Computed values

[GGA-PBEsol] Ta5NbAs2P4 [Cm, No. 8]: excess enthalpy over a mechanical mixture of Cm Nb3AsP2 and Cm Ta3AsP2 = 1.631 meV atom⁻¹